DFT results

## Ba2CaMgZn2Se6 [C2/m]
r2SCAN results
remark: doubtful: the cell and its end members may not have kept one structure
mixing energy relative to BaCaZnSe3 and BaMgZnSe3 in the Cmcm structure: -0.318 meV per atom